| Crystal | Space group | System | Functional | Remark | Result |
|---|---|---|---|---|---|
| CrMoAs2 (0 1 0) surface | Pmc2_1, orthorhombic | thickness t = 6.2 Å | GGA-PBEsol | - | electronic DOS in a window of about ±0.2 eV centered on the Fermi energy 0.871 states/eV per atom |
| CaInClBr2 | Cmcm, orthorhombic | - | DFT-LDA | doubtful: it includes the strain energy of another functional's geometry | formation energy per atom -1.85 eV/atom |
| ordered Sc0.125In0.875N | C2/m, monoclinic | As at the N position (site 1 of 4), sublattice concentration 1/16 | HSE06 hybrid DFT | - | calculated maximum gap around the Fermi energy 0.410 eV; calculated occupied-unoccupied gap 0.410 eV |
| ordered InSe0.5S0.5 | Imm2, orthorhombic | - | r2SCAN+D3(BJ) | - | calculated E_gap 1.08 eV |
| IrAl2 | P31m, trigonal | Sn at the Al position (13-fold site), sublattice concentration 1/36 | GGA-PBEsol | - | electronic DOS in a window of about ±0.4 eV centered on the Fermi energy 0.245 states/eV per atom |
| ordered In0.75Ga0.25As0.5Sb0.375P0.125 | Fmm2, orthorhombic | - | MACE-MPA-0 (machine-learned potential) | - | bulk modulus B 49 GPa |
| TiNiZnIn | F-43m | (110) surface, 6.6 Å film | WC | - | workfunction 4.22 eV |
| VMnRuCo | F-43m, cubic | - | GGA-PBEsol | - | formation energy per atom -0.07 eV/atom |
| Ag2SeO3 | P2_1/c, monoclinic | P at the O position (site 3 of 3), x_P = 4.17% | optB88-vdW | - | total spin moment m_s of the cell 0.956 Bohr magnetons; highest spin magnetic moment among all atomic sites 0.108 Bohr magnetons |
| Ta7GeCo4 | Immm, orthorhombic | short dopant–dopant distance | r2SCAN+SOC | - | pair interaction energy (negative = attractive) -0.181 eV |
| V2NbTa2C5 | I4/mmm, tetragonal | - | r2SCAN meta-GGA | - | formation energy per atom -0.63 eV/atom |
| SrTe (10-10) surface | P6_3/mmc, hexagonal | thickness t = 15.9 Å | DFT-LDA | - | IP 5.35 eV |
| NiCu2Al (11-20) surface | R3m, rhombohedral | thickness t = 3.9 Å | GGA-PBEsol | - | E_surf 1.87 J m⁻² |
| ordered Mg0.4Cd0.4Hg0.2Te | C2, monoclinic | neutral missing Mg atom, 30 atoms/cell | r2SCAN meta-GGA | - | average outward displacement of the defect's nearest neighbors -0.202 Å; max. displacement of host atoms 0.221 Å |
| TaTi5C4Si2 | P-3m1, trigonal | neutral missing Ti atom (site 3 of 3), pure-element reservoirs, 48-atom supercell | HSE06 hybrid DFT | doubtful: it includes the strain energy of another functional's geometry | formation energy E_f 8.24 eV |
| RbAgZnS2 | Cmme, orthorhombic | - | GGA-PBEsol | - | cell volume per atom 24.4 A^3/atom |
| WAlO4 | C2/m, monoclinic | Re at the Al position, sublattice concentration 1/8 | MS-B86bl | doubtful: the moment doesn't fit the electron count, so bands are partly filled on this k-mesh | total spin moment m_s of the cell 2.238 Bohr magnetons; highest spin magnetic moment among all atomic sites 2.154 Bohr magnetons |
| Cu4ZnAl (0 1 0) surface | C2/m, monoclinic | thickness t = 5.2 Å | DFT-LDA | - | workfunction 4.41 eV |
| GaAl4N2P3 | I-4m2, tetragonal | - | HISS | doubtful | direction-averaged hole mass m_h (harmonic mean) 0.400 m₀ |
| Pd2Ni | I4/mmm | - | r2SCAN meta-GGA | - | cell volume per atom 13.6 A^3/atom |
| WC-type MoN | P-6m2 | Br substituting for N, 5.56% Br | HSE06 hybrid DFT | - | electronic DOS in a window of about ±0.4 eV centered on the Fermi energy 0.394 states/eV per atom |
| A15 Nb3Ge | Pm-3n | Zn substituting for Nb, 1 in 24 | GGA-PBEsol | - | ΔE_sub 0.37 eV |
| LaAg3Al2 | P6/mmm | Zn substituting for Al, 1 in 12 | GGA-PBEsol | - | ΔE_sub 0.20 eV |
| RuRhNiAl3 | P4mm, tetragonal | Pb at the Al position (next to 6 Al, 4 Ni and 4 Ru), x_Pb = 16.7% | r2SCAN meta-GGA | - | a 3.033 Å; lattice constant c 8.868 Å; average distance from the dopant site to its 14 nearest neighbors 2.814 Å; volume change per atom 6.429 % |
| ZnSiO3 (0 1 0) surface | Pnc2, orthorhombic | thickness t = 10.8 Å | optB88-vdW | doubtful: it includes the strain energy of another functional's geometry | E_surf 1.39 J m⁻² |
| Na2Li2RuO4 | C2/m, monoclinic | Pb at the Li position, sublattice concentration 1/6 | HISS | not the ground state | calculated occupied-unoccupied gap 0.633 eV; total spin moment m_s of the cell 5 Bohr magnetons; highest spin magnetic moment among all atomic sites 1.370 Bohr magnetons |
| Nb4FeP | P4/mcc, tetragonal | Mo at the Nb position, sublattice concentration 1/16 | r2SCAN meta-GGA | - | ΔE_sub 0.38 eV |
| Mg4Zr2AgAu3Ga4 | Pm, monoclinic | - | r2SCAN meta-GGA | - | calculated density 7.929 g/cc; mean nearest-neighbour distance 2.684 Å; a 7.602 Å; cell length b 4.380 Å; lattice constant c 8.311 Å; lattice parameter β (conventional cell) 107.9 ° |
| LiInF3 | P-1 | - | GGA-PBEsol | - | average electron effective mass 0.86 m₀ |
| Na9Ag3Sb4O16 | P2, monoclinic | - | HISS | doubtful: it includes the strain energy of another functional's geometry | excess enthalpy over a mechanical mixture of P4122 Ag3SbO4 and P4122 Na3SbO4 7.694 meV per atom |
| Au5Ag3In6Sn2 | Pmm2 | neutral In vacancy (site 2 of 4), 32-atom cell, from the pure elements | PET-MAD-S 1.6 (machine-learned potential) | - | formation energy E_f 0.79 eV |
| Sc4SbS3 | P6_3/mmc, hexagonal | neutral Sc on the Sb site, 48 atoms/cell | HSE06 hybrid DFT | - | electronic DOS in a window of about ±0.4 eV centered on the Fermi energy 0.405 states/eV per atom |